First-principles data

bare (111)-oriented rhodium surface, surface Rh atom (bonded to 9 Rh, and to C of the adsorbate; level with the adsorbate-free surface's top heavy atom; one of 6 alike) beside reacted InMe3 (split into CH3In (on Rh) and 2 × CH3 (on Rh)), surface coverage 1.01 nm⁻²; PBEsol ΔSCF on r²SCAN+rVV10 geometries (remark: its lab check passed, but had no case like this; other products may be lower); core-level Rh 3d5/2 binding energy (from the Fermi level, calibrated to one measured line): 306.97 eV; core-level Rh 3d5/2 binding-energy shift (relative to the substrate's own line): -0.25 eV